First-principles data

compound & case & functional & remark & defect density threshold for 10% suppression of κph at T = 300 K [cm^-3] & defect density threshold for 50% suppression of κph at T = 300 K [cm^-3] \\
\hline
4H-silicon carbide & Cu_Si center, 4H polytype, Si(h) site, q = -2, 1 unpaired electron, no phonon-carrier scattering, directionally averaged & HSE06 (partly with r2SCAN force constants) + T-matrix and Boltzmann transport & the same calculation in r2SCAN missed its lab check on dopants that give free carriers; the defect's scattering is probably a little low; leaves out scattering by the defect's spin or reorientation; rough, as its electronic state depends on the k-points & 1.4e+18 & 3.4e+19 \\
monoclinic gallium oxide & Br_O center, threefold-coordinated O site with two octahedral Ga neighbors, charge state +1, free-carrier scattering neglected, directionally averaged & r2SCAN + T-matrix and Boltzmann transport & this method missed its lab check on dopants that give free carriers; the defect's scattering is probably a little low & 4.2e+19 & 7.7e+20 \\